Computed values

Ba3CaBe4(CN2)2N4 in P4/nbm by r2SCAN meta-GGA → net spin moment 0.00 μ_B/atom
Cd27Be6Ga2S35 in P1 by r2SCANh → atomic volume 22.8 A^3/atom